Calculations on F diffusion along the Σ3(111)[11̄0] symmetric tilt GB in bcc Mo with r²SCAN (remark: this method missed its lab check) yield an E_seg relative to the most stable bulk Mo site (negative = bound) of -2.43 eV.